We ran HSE06 on r²SCAN geometries on an H atom (neighbours Zn at 1.64 Å (which has 3 O), Zn at 1.73 Å (3 O); nearest O at 2.76 and 2.88 Å) at an O vacancy holding one H (charge 0; as H on metal; the missing O was bonded to 1 In and 2 Zn; nearest metals Zn at 1.8 Å, Zn at 1.8 Å, In at 2.6 Å, Ga at 3.3 Å and Ga at 3.7 Å) in amorphous oxide with a metal composition of In:Ga:Zn = 1:2:1 (remark: not checked against measurements; a learned potential made the glass; this form is never the stable one in HSE06) and found that its ¹H Fermi contact hyperfine coupling is 35.9 MHz, its weakest principal hyperfine coupling to the hydrogen-1 nucleus is 31.6 MHz, its middle eigenvalue of the ¹H hyperfine matrix (ordered by magnitude) is 32.1 MHz and its ¹H A-tensor principal value (largest by absolute value) is 44.0 MHz.
When an H that isn't a hydroxyl's at an O vacancy holding one H (charge 0; with one electron trapped on metals) in amorphous oxide with a metal composition of In:Ga:Zn = 1:3:2 is calculated with HSE06 on r²SCAN geometries (remark: not checked against measurements; a learned potential made the glass; such forms are almost never the stable ones; some sites may ionize in a larger cell), the isotropic ¹H hyperfine coupling (mean over the 6 sites where it's bonded to 1 Ga and 1 Zn) is 72 MHz.